compound; symmetry; case; method; remark; result; measured
ordered Ga0.5Al0.5Sb; Cm; -; GGA-PBE; -; V/N 30.0 Å^3/atom; -
Au2CaBaSi2; Pmm2; neutral V_Ca, 24-atom cell; DFT-LDA; -; D(E) averaged from about 0.4 eV below to about 0.4 eV above E_F 0.528 states/eV per atom; -
CuLiO2; C2/m; (100) surface plane, 12.5 Å film; LAK; -; conduction band minimum below the vacuum level 5.69 eV; -
silicon carbide; Cm; -; SCAN; doubtful; D(E) averaged from about 0.4 eV below to about 0.4 eV above E_F 0.117 states/eV per atom; -
InScO3; R3c; (11-20) surface plane, 10.7 Å film; MACE-MPA-0 (machine-learned potential); -; surface formation energy 1.26 J m-2; -
PdNi2TaTi2Ge3; Amm2; -; r2SCAN meta-GGA; -; D(E) averaged from about 0.4 eV below to about 0.4 eV above E_F 0.563 states/eV per atom; -
ordered CdTe0.75S0.25; P-43m; -; PBEsol+D3(BJ); -; V/N 30.6 Å^3/atom; -
WGeSi; I4mm; -; GGA-PBEsol; -; "a-axis length 3.257 angstrom; cell length c 8.013 angstrom"; -
Hf4C3N; R-3m; neutral N_C (site 1 of 2), 32-atom cell, from the pure elements; PET-OMat-S (machine-learned potential); -; formation energy -1.73 eV; -
SnSSe; Imma; (110) surface, 8.0 Å film; LAK; -; conduction band minimum below the vacuum level 4.89 eV; -
paraelectric CDP; -; neutral V_Cs, 32-atom cell; GGA-PBEsol; doubtful: the cell's symmetry or starting geometry may have kept it from a lower structure; largest local magnetic moment (spin contribution) 0.129 μ_B; -
strontium hexaboride; Pm-3m; (110) surface plane, 14.8 Å film; SCAN; -; work function φ 4.91 eV; SrB6 (Pm-3m): work function = 2.67 eV (thermionic emitter)
GaP; -; (110) film, about 8 Å thick, with Sb for the outermost P; HSE06 hybrid DFT; -; valence band maximum below the vacuum level 4.42 eV; -
α-ZrSi; Pnma; (010) surface, 5.7 Å film; GGA-PBE; -; work function φ 3.74 eV; -
alpha-CrSr2O4; -; -; GGA-PBE; -; "D(E) averaged from about 0.2 eV below to about 0.2 eV above E_F 0.367 states/eV per atom; spin polarization ratio near the Fermi energy 96.13 %; largest local magnetic moment (spin contribution) 1.738 μ_B"; -
Ni2Pd; Immm; (100) surface plane, 6.6 Å film; BLYP; -; work function φ 3.93 eV; -